{"formula": "GeSSe", "sg": "Cc", "xc": "HSE03", "remark": "doubtful: it includes the strain energy of another functional's geometry", "total energy with respect to the I212121-ordered phase [meV per atom]": 0.597}